{"compound": "TaPt2", "space_group": "Pnma", "system": "(210) surface", "method": "r2SCAN", "work function [eV]": 4.99}